Computed values

GGA-PBEsol gives the Mn2TiSe4(010) surface [Cm] (7.0 Å slab) a density of states within about 0.2 eV of the Fermi level of 0.600 states/eV per atom, a spin polarisation near the Fermi level of -28.84 % and a largest spin moment on one atom of 3.825 μB. HSE gives the point defect N(C) (next to 3 Hf and 3 Ta) in V2HfTa2C5 [R3m] (1 of 20 replaced) (remark: doubtful: the cell isn't fully relaxed) a substitution energy of -1.17 eV. PET-MAD-S 1.6 (machine-learned potential) predicts that the point defect Vac(Zr) (q = 0) in Hf3Zr3NiBi2 [P31m] (27-atom supercell, referenced to the pure elements) has a defect formation energy of 2.28 eV. rev-vdW-DF2 predicts that In substituting for Sc (site 2 of 2) in Sc2S3 [Fddd] (1 in 16) (remark: doubtful: it includes the strain energy of another functional's geometry) has a substitution energy of 4.08 eV. GGA-PBEsol predicts that Hf4Co2Ni2SiGe7 [Cm] has a volume of 15.0 Å³ per atom. DFT-LDA predicts that the point defect Be(Sn) in RuSn2 [I4/mcm] (1 of 16 replaced) (remark: doubtful: it includes the strain energy of another functional's geometry) has a substitution energy of 1.51 eV. DFT-LDA predicts that CeCoSb2 [P4/nmm] has a net moment of 0.21 μB per atom. mBEEF gives the point defect Br(Se) (4-fold site) in Bi2Se3O10 [C2/c] (1 of 6 replaced) a theoretical widest gap near the Fermi level of 3.708 eV and a theoretical gap between filled and empty levels of 0.000 eV.